hydroxylated monoclinic HfO2(001), with 7.6 bridging OH per nm², surface Hf atom (bonded to 6 O, and to O of the adsorbate; 1.1 Å below the adsorbate-free surface's top heavy atom) beside adsorbed atomic O, coverage 0.95 per nm² by r2SCAN on r2SCAN+rVV10 geometries -> Bader charge of Hf (ground state) 2.64 e, Bader charge of Hf (with the core hole, counting its charge) 2.79 e